r2SCAN gives AlCoMgRh (space group F-43m) an absorption of a small sphere in water (400 to 700 nm) of 22 μm²/μm³ and an absorption of a small sphere in water (700 to 1350 nm) of 4.7 μm²/μm³.

r2SCAN gives Ir2ZnZr (space group Fm-3m) a shear modulus of 87.5 GPa, a Young's modulus of 232 GPa, a Poisson ratio of 0.33, a density of 14.4 g/cm³, a hydrostatic bulk modulus of 221 GPa and a universal anisotropy index of 0.59.

r2SCAN gives AgIn2Sr (space group Cmcm) a states at the Fermi level of 0.32 per eV per atom.

r2SCAN predicts that CaIrZnIn (space group Cmc21) has an interband ε2 (0.5 eV) of 65, an interband ε2 (0.75 eV) of 49, an interband ε2 (1 eV) of 32, an interband ε2 (1.25 eV) of 25, an interband ε2 (1.5 eV) of 24 and an interband ε2 (2 eV) of 16.

r2SCAN+rVV10 predicts that niobium oxide trichloride (NbOCl3) (space group P4_2/mnm) has a hole mass (in the ab plane) of 10 m_e and a hole mass (along c) of 1.4 m_e.

r2SCAN+rVV10 gives AsHRb2Zn (space group P2_1/m) an energy above hull of 27 meV/atom, a cohesive energy of 2.20 eV/atom and a density of 3.74 g/cm³.

r2SCAN predicts that HoTl3 (space group Pm-3m) has a shear modulus of 17.2 GPa, a Young's modulus of 46.9 GPa, a Poisson ratio of 0.36, a density of 12.4 g/cm³, a hydrostatic bulk modulus of 55.9 GPa and a universal anisotropy index of 0.35.

r2SCAN predicts that CaGa2PdSi (space group Cmcm) has an interband ε2 (3 eV) of 15 and an interband ε2 (5 eV) of 6.7.

r2SCAN predicts that Fe4GaHf (space group F-43m) has an electrons per atom (filled shells, Ga 4p) of 2.6 and a band centre from the Fermi level (filled shells, Ga 4p) of -3.57 eV.

r2SCAN predicts that AlCuLa (space group P-62m) has an interband ε2 (3 eV) of 11 and an interband ε2 (5 eV) of 8.7.

r2SCAN gives Au6Sc2Zn (space group P4_2/mnm) a permittivity at 633 nm (ε1) of -11 and a permittivity at 633 nm (ε2) of 16.

r2SCAN predicts that Ca3N3V (space group Cmcm) has an electrons per atom (filled shells, V 3d) of 3.5, a band centre from the valence band top (filled shells, V 3d) of -2.33 eV, an electrons per atom (filled shells, N 2p) of 4.5 and a band centre from the valence band top (filled shells, N 2p) of -2.67 eV.

r2SCAN gives PdCuSn (space group I4mm) a plasma frequency of 7.16 eV, a rms Fermi velocity of 10.6 ×10⁵ m/s, a resistivity times mean free path of 10.3 ×10⁻¹⁶ Ω m², a lowest plasma frequency of 7.06 eV, a highest plasma frequency of 7.21 eV and a resistivity times mean free path along best axis of 10.2 ×10⁻¹⁶ Ω m².

r2SCAN gives AlLa2Ni (space group R3m) (remark: metallic, and in good metals electrons carry most of the heat) a bulk over shear modulus of 1.37, a longitudinal sound speed of 3.12 km/s, a transverse sound speed of 1.90 km/s, a mean sound speed of 2.10 km/s, a Debye temperature of 215 K and a minimum lattice thermal conductivity of 0.46 W/(m K).

r2SCAN predicts that Cu2PdSc3 (space group P-3m1) has a volume of 17.3 Å³/atom.

r2SCAN gives Pt3ScZn2 (space group P-3m1) a formation energy of -0.84 eV/atom.